formula, symmetry, case, functional, net magnetization [μB/atom]
Co-Ni-Pt-Al compound Co10NiPtAl4, Imm2, uniaxial strain ∥ [100]: -3%, PBEsol, 0.80
Fe-Rh-Al compound FeRh2Al, P4/mmm, -, PBEsol, 1.05